When lanthanum osmium arsenide (LaOs2As2) [P4/nmm] (spin polarization neglected) is calculated with r2SCAN+rVV10, the crystal density is 12.07 g/cm3, the cohesive energy (E_coh) is 6.02 eV/atom and the electronic density of states at the Fermi level N(E_F) is 0.52 per eV per atom.
We ran r2SCAN0 on Sr23MgHf4O32 [Amm2] and found that its crystal density is 5.33 g/cm3 and its ΔE vs. competing phases is 51 meV atom⁻¹.
We ran r2SCAN+rVV10 on zinc-blende GaAs [F-43m] and found that its crystal density is 5.34 g/cm3 and its cohesive energy (E_coh) is 3.49 eV/atom. In the lab, it shows a density of 5.32 g/cm³ (semi-insulating) and a cohesive energy of 3.17 eV per atom (enthalpy of atomisation).
When Ag8Cd16AuAl7O32 [C2] is calculated with r2SCAN, the crystal density is 6.47 g/cm3, the ΔE vs. competing phases is 128 meV atom⁻¹ and the cohesive energy (E_coh) is 3.96 eV/atom.
We ran r2SCAN on magnesium cadmium zinc oxide (MgCdZn2O4) [I-42m] and found that its crystal density is 5.38 g/cm3, its ΔE vs. competing phases is 71 meV atom⁻¹ and its cohesive energy (E_coh) is 3.93 eV/atom.
When bismuth scandium selenide (BiScSe3) [P21/m] is calculated with r2SCAN, the crystal density is 5.75 g/cm3, the ΔE vs. competing phases is 28 meV atom⁻¹ and the cohesive energy (E_coh) is 3.95 eV/atom.
When Mg3SbN [Pm-3m] is calculated with r2SCAN, the crystal density is 4.23 g/cm3, the ΔE vs. competing phases is -37 meV atom⁻¹ and the cohesive energy (E_coh) is 3.25 eV/atom.
When Y6Bi17FeO36 [P1] is calculated with r2SCAN, the crystal density is 7.64 g/cm3, the ΔE vs. competing phases is 84 meV atom⁻¹ and the cohesive energy (E_coh) is 4.72 eV/atom.
We ran r2SCAN on intermetallic Li15Sn4 [I-43d] and found that its crystal density is 2.69 g/cm3, its ΔE vs. competing phases is 2 meV atom⁻¹, its cohesive energy (E_coh) is 2.34 eV/atom and its electronic density of states at the Fermi level N(E_F) is 0.31 per eV per atom.
When barium copper vanadium oxide (Ba15Cu8VO24) [C2] is calculated with r2SCAN+U, the crystal density is 6.10 g/cm3 and the ΔE vs. competing phases is 92 meV atom⁻¹.
When YAlTeO6 [P-31c] is calculated with r2SCAN, the crystal density is 5.28 g/cm3, the ΔE vs. competing phases is -11 meV atom⁻¹ and the cohesive energy (E_coh) is 5.60 eV/atom.
We ran r2SCAN on intermetallic Fe4Ag [Fmmm] and found that its crystal density is 8.42 g/cm3, its ΔE vs. competing phases is 164 meV atom⁻¹, its cohesive energy (E_coh) is 4.14 eV/atom and its electronic density of states at the Fermi level N(E_F) is 0.56 per eV per atom.
We ran r2SCAN on lithium tantalum niobium oxide (Li2TaNbO6) [R3] and found that its crystal density is 6.05 g/cm3, its ΔE vs. competing phases is 2 meV atom⁻¹ and its cohesive energy (E_coh) is 6.33 eV/atom.
We ran r2SCAN+rVV10 on NH4BAsO4F [Cc] and found that its crystal density is 2.80 g/cm3, its ΔE vs. competing phases is 27 meV atom⁻¹ and its cohesive energy (E_coh) is 4.40 eV/atom.
We ran r2SCAN on scandium germanide (Sc5Ge3) [P63/mcm] and found that its crystal density is 4.57 g/cm3, its ΔE vs. competing phases is -107 meV atom⁻¹, its cohesive energy (E_coh) is 4.89 eV/atom and its electronic density of states at the Fermi level N(E_F) is 0.55 per eV per atom.
When Nb8Ni2PdSb4 [I-42m] is calculated with PBEsol, the crystal density is 9.11 g/cm3, the ΔE vs. competing phases is 23 meV atom⁻¹ and the electronic density of states at the Fermi level N(E_F) is 0.72 per eV per atom.